DFT results

Al8RhIr2, film with its surfaces parallel to the (001) planes, ca. 11 Å thick, in the ordered crystal's own setting, outermost Al sites occupied by Ti
functional: DFT-HSE06
remark: doubtful
work function: 4.57 eV

(11-20)-oriented Ni2LaMgSi2 surface (P-3m1, #164), 8.2 Å thick film
functional: DFT-r2SCAN
work function: 3.82 eV

ScTeI, Bi incorporated on the Te sublattice in a sheet, 1-in-12 replacement
functional: DFT-HSE06
remark: doubtful: the k-mesh, or the interpolation on it, may be too coarse
work function: 5.07 eV

TiRhCu (I4mm), (110) surface, 4.4 Å film
functional: DFT-r2SCAN
work function: 4.45 eV